First-principles data

Crystal  Space group  Functional  Surface energy per unit area [J m-2]
BeNb2O4 (10-10)  P63/mmc  DFT (r2SCAN)  1.56